DFT results

compound; system; theory; result
cubic diamond (carbon); defect pair of a substitutional N dopant and a H interstitial defect, C3v-symmetric defect, net charge 0; PBEsol at r2SCAN's lattice; "H-C bond distance at the defect site 1.053 Å; N-H bond distance at the defect site 1.290 Å"
4H-silicon carbide; defect pair of Be substituting for Si and a H interstitial defect, 4H polytype, charge -1, nearly C3v symmetry; HSE06 at r2SCAN's lattice; "H-C bond distance at the defect site 1.075 Å; Be-H bond distance at the defect site 1.567 Å"